[DFT-PBEsol] D024 TiPd3, gadolinium incorporated on the titanium sublattice (site 2 of 2), 1 out of 12 (remark: doubtful: the average over energy may be far from the value at the Fermi level itself, and can even change the other way): density of states N(E) averaged over approximately E_F ± 0.4 eV = 0.325 states/eV per atom
[vdW-DF2] Pt6 W1 Zn1 (P4/mmm), neutral platinum-on-zinc antisite defect, 32-atom host supercell: density of states N(E) averaged over approximately E_F ± 0.4 eV = 0.789 states/eV per atom
[WC] Ni2 Ru4 Ti1 V1 (Cmmm): density of states N(E) averaged over approximately E_F ± 0.4 eV = 0.910 states/eV per atom
[optB88-vdW] orthorhombic Cu2GeSe3 (Imm2), S substituting for Se (next to 3 Cu and 1 Ge), 1 in 15: density of states N(E) averaged over approximately E_F ± 0.4 eV = 0.201 states/eV per atom
[DFT-r2SCAN] Al1 Au1 Ti1 (I4mm), silicon incorporated on the aluminum sublattice, 1 out of 9: density of states N(E) averaged over approximately E_F ± 0.4 eV = 0.499 states/eV per atom
[DFT-r2SCAN] Ag3 As1 Se4 (P-43m), chlorine incorporated on the selenium sublattice, 1 out of 16: density of states N(E) averaged over approximately E_F ± 0.4 eV = 0.350 states/eV per atom
[MS1] Ni7 Sn1 (P-6m2): density of states N(E) averaged over approximately E_F ± 0.4 eV = 0.671 states/eV per atom, electron spin polarization in an energy window around E_F = -45.30 %, largest local magnetic moment (spin contribution) = 0.978 μB
[DFT (LDA)] Co1 Hf6 P2 (P31m), niobium incorporated on the hafnium sublattice (14-fold site), 1 out of 18: density of states N(E) averaged over approximately E_F ± 0.4 eV = 0.729 states/eV per atom
[DFT-HSE06] Mo2FeB2 (P4/mbm): density of states N(E) averaged over approximately E_F ± 0.4 eV = 0.376 states/eV per atom, electron spin polarization in an energy window around E_F = 20.75 %, largest local magnetic moment (spin contribution) = 2.847 μB
[r2SCAN+SOC] Ir1 Rh2 Ta3 (P4/mmm): density of states N(E) averaged over approximately E_F ± 0.4 eV = 0.746 states/eV per atom
[DFT-PBEsol] Ca2 Co4 Ge3 P1 (P4mm), nickel incorporated on the cobalt sublattice (next to 2 Ge and 2 P), doped with 25% nickel: density of states N(E) averaged over approximately E_F ± 0.4 eV = 0.601 states/eV per atom, electron spin polarization in an energy window around E_F = -4.82 %, cell spin magnetic moment = 0.955 μB, largest local magnetic moment (spin contribution) = 0.657 μB
[DFT-PBEsol] CaSi3 (I4/mmm): density of states N(E) averaged over approximately E_F ± 0.4 eV = 0.350 states/eV per atom